Calculated properties

At the r²SCAN+rVV10 level, the (100) surface of Sr4GaSb (Pnma) shows a vacuum work function of 2.16 eV. At the PBEsol level, the (105) surface of Sc3As2Se (Immm) shows a vacuum work function of 3.58 eV. According to r2SCAN, a (102) slab of CuPt2Sr3 (Pnma) has a vacuum work function of 2.67 eV. According to r2SCAN, a (010) slab of CuHfIr (Imma) has a vacuum work function of 4.00 eV. At the r2SCAN level, a (101) slab of Al4IrSi2Sr (P4/mmm) shows a vacuum work function of 3.10 eV. At the r²SCAN+rVV10 level, a (331) slab of D03 TaW3 shows a vacuum work function of 4.50 eV. At the r2SCAN level, the (102) surface of CsCu4Se3 (P4/mmm) shows a vacuum work function of 4.26 eV. At the r2SCAN level, the (130) surface of Ti3CuO (Cmcm) shows a vacuum work function of 3.83 eV. At the r2SCAN level, a (311) slab of B2Mg2Rh5Si (P4/mbm) shows a vacuum work function of 4.42 eV. According to PBEsol, a (110) slab of B2IrMo2 (Pnnm) has a vacuum work function of 4.57 eV. According to r2SCAN, a (031) slab of Ba2Cu2Mg (Immm) has a vacuum work function of 2.34 eV. According to r2SCAN, the (110) surface of Ru2NbAl (Fm-3m) has a vacuum work function of 4.48 eV.